Simulation summary

Q: What does PBEsol on r²SCAN geometries give for interstitial Cd in Ti2AlN (space group P63/mmc) (remark: not checked against measurements; it pushes an atom of Al off its site)?
A: The dissolution energy of Cd, referenced to bulk Cd is 3.03 eV.

Task: estimate the DFT-r2SCAN result for a single interstitial Bi atom in a-Ru70Ta30 (initial guess: largest voids, structure relaxed, mean across sites) (remark: not checked against measurements; a learned potential made the glass).
Answer: dissolution energy relative to bulk Bi 1.78 eV and solution energy at the saddle point of the lowest-barrier hop, relative to bulk Bi 3.44 eV

Task: estimate the HSE06 on r²SCAN geometries result for an extra Pt atom in amorphous Si3N4 (charge +2, Fermi level at mid-gap, mean over cells' lowest sites) (remark: not checked against measurements; a learned potential made the glass; the guest binds to a flaw of the glass in some cells).
Answer: solution energy (atomic Pt reference) -2.02 eV

Task: estimate the PBEsol on r²SCAN geometries result for a single interstitial In atom in a-W2C (initial guess: largest voids, structure relaxed, mean across sites) (remark: not checked against measurements; a learned potential made the glass; an estimate, as the glass settled further at some sites).
Answer: dissolution energy relative to bulk In 2.16 eV

Task: estimate the DD-PBE0 on r²SCAN geometries result for a single Ni interstitial in a-C:H with 36% H content (in charge state -1, EF = (E_VBM + E_CBM)/2, averaged over the most favourable site per cell) (remark: not checked against measurements; the glass is a bond-switching model).
Answer: solution energy (atomic Ni reference) -1.03 eV

Q: What does optB86b-vdW on r²SCAN geometries give for scandium at the molybdenum position (ScMo) in dimolybdenum nitride (space group I41/amd) (remark: not checked against measurements; the host's order may not be its lowest; the perfect host can distort, which makes this less sure; may not be converged with the cell's size)?
A: The defect formation energy of dissolved Sc, chemical potentials fixed by bulk Sc and bulk Mo is -2.38 eV.

Q: What does DFT-r2SCAN give for K on Rh's site in RhSi (space group Pnma) (remark: not checked against measurements)?
A: The defect formation energy of dissolved K, chemical potentials fixed by bulk K and bulk Rh is 6.04 eV.

Q: What does PBEsol on r²SCAN geometries give for a single interstitial Zn atom in a-Ta4N (initial guess: largest voids, structure relaxed, mean across sites) (remark: not checked against measurements; a learned potential made the glass)?
A: The dissolution energy relative to bulk Zn is -0.22 eV.

Q: What does RPBE on r²SCAN geometries give for tin at the tungsten position (SnW) in tungsten mononitride (space group Pm-3m) (rich limits from the elemental reference phases or the onset of spontaneous vacancy formation, neglecting secondary compound phases) (remark: not checked against measurements)?
A: The solution energy of Sn under W-rich conditions, relative to bulk Sn is 4.15 eV and the solution energy of Sn under N-rich conditions, relative to bulk Sn is 3.68 eV.

Q: What does PBEsol on r²SCAN geometries give for a single Ta impurity in carbon-doped silicon oxide (SiCOH) with 25% CH2 bridging (in charge state +1, EF = (E_VBM + E_CBM)/2, averaged over the most favourable site per cell) (remark: not checked against measurements; the glass is a bond-switching model)?
A: The dissolution energy relative to bulk Ta is 3.98 eV and the solution energy (atomic Ta reference) is -4.95 eV.

Task: estimate the r²SCAN+rVV10 on rescaled r²SCAN geometries result for interstitial S in Ti (space group P63/mmc) (most stable site, S next to 6 Ti, S taken from S2 gas) (remark: not checked against measurements).
Answer: solution energy without ZPE correction -2.83 eV and solution energy with zero-point vibrational energy (ZPVE) evaluated at the r2SCAN level -2.78 eV

Task: estimate the DD-PBE0 on r²SCAN geometries result for a single interstitial Mo atom in a-ZrO2 (in charge state +2, EF = (E_VBM + E_CBM)/2, averaged over the most favourable site per cell) (remark: not checked against measurements; a learned potential made the glass; charge or spin leaves the guest in some cells).
Answer: solution energy (atomic Mo reference) -5.06 eV